Calculated properties

According to HSE06 + spin-orbit coupling, free holes in gamma-Bi2MoO6 has a thermopower at 300 K for a doping level of 1e+18 cm⁻³ of 668 μV K⁻¹, a thermopower at 300 K for a doping level of 1e+19 cm⁻³ of 470 μV K⁻¹, a thermopower at 300 K for a doping level of 1e+20 cm⁻³ of 276 μV K⁻¹ and a thermopower at 300 K for a doping level of 1e+21 cm⁻³ of 115 μV K⁻¹.
According to HSE06 + spin-orbit coupling, free holes in tetragonal RhAsO4 in I4_1md, No. 109 has a thermopower at 300 K for a doping level of 1e+18 cm⁻³ of 694 μV K⁻¹, a thermopower at 300 K for a doping level of 1e+19 cm⁻³ of 496 μV K⁻¹, a thermopower at 300 K for a doping level of 1e+20 cm⁻³ of 303 μV K⁻¹ and a thermopower at 300 K for a doping level of 1e+21 cm⁻³ of 141 μV K⁻¹.
At the HSE06 + spin-orbit coupling level, electron carriers in triclinic Ba(PF6)F in P-1, No. 2 shows a thermopower at 300 K for a doping level of 1e+18 cm⁻³ of -427 μV K⁻¹, a thermopower at 300 K for a doping level of 1e+19 cm⁻³ of -235 μV K⁻¹ and a thermopower at 300 K for a doping level of 1e+20 cm⁻³ of -81 μV K⁻¹.
According to r2SCAN + spin-orbit coupling, holes in Sr3As2 in Pnma (remark: The undoped crystal's own electrons and holes change the coefficient by 10 μV/K or more up to 10¹⁸ per cm³ at 900 K, and the second set's often at heavier doping and lower temperature too. Those values hang on the gap, and on giving electrons and holes the same relaxation time. r2SCAN usually makes a gap too narrow. HSE06 gives these bands a gap of 1.38 eV) has a thermopower at 300 K for a doping level of 1e+18 cm⁻³ of 494 μV K⁻¹, a thermopower at 300 K for a doping level of 1e+19 cm⁻³ of 301 μV K⁻¹, a thermopower at 300 K for a doping level of 1e+20 cm⁻³ of 143 μV K⁻¹ and a thermopower at 300 K for a doping level of 1e+21 cm⁻³ of 52 μV K⁻¹.
At the r2SCAN + spin-orbit coupling level, electrons in Sr2ScInS5 in Cmc21 shows a thermopower at 300 K for a doping level of 1e+18 cm⁻³ of -464 μV K⁻¹, a thermopower at 300 K for a doping level of 1e+19 cm⁻³ of -270 μV K⁻¹, a thermopower at 300 K for a doping level of 1e+20 cm⁻³ of -108 μV K⁻¹ and a thermopower at 300 K for a doping level of 1e+21 cm⁻³ of -24 μV K⁻¹.
At the HSE06 + spin-orbit coupling level, electron carriers in orthorhombic LiSrTa2O6(OH) in Ama2, No. 40 shows a thermopower at 300 K for a doping level of 1e+18 cm⁻³ of -476 μV K⁻¹, a thermopower at 300 K for a doping level of 1e+19 cm⁻³ of -278 μV K⁻¹ and a thermopower at 300 K for a doping level of 1e+20 cm⁻³ of -89 μV K⁻¹.
At the HSE06 + spin-orbit coupling level, free holes in monoclinic Mg2Sn2AsP3 in C2, No. 5 shows a thermopower at 300 K for a doping level of 1e+18 cm⁻³ of 468 μV K⁻¹, a thermopower at 300 K for a doping level of 1e+19 cm⁻³ of 284 μV K⁻¹, a thermopower at 300 K for a doping level of 1e+20 cm⁻³ of 146 μV K⁻¹ and a thermopower at 300 K for a doping level of 1e+21 cm⁻³ of 60 μV K⁻¹.
According to HSE06 + spin-orbit coupling, electron carriers in orthorhombic Ga4SnO7 in Pmn2_1, No. 31 has a thermopower at 300 K for a doping level of 1e+18 cm⁻³ of -460 μV K⁻¹, a thermopower at 300 K for a doping level of 1e+19 cm⁻³ of -265 μV K⁻¹, a thermopower at 300 K for a doping level of 1e+20 cm⁻³ of -97 μV K⁻¹ and a thermopower at 300 K for a doping level of 1e+21 cm⁻³ of -23 μV K⁻¹.